r2SCAN run on ZrO2:(Ca,Nb) in the polar Pca2₁ phase, on 3.12% and 6.25% of cation sites respectively, stress-free, one quasi-random Zr29Nb2CaO64 cell (remark: not checked against measurements) finished: bulk modulus (Voigt–Reuss–Hill average) = 195 GPa, Hill shear modulus, GH = 103 GPa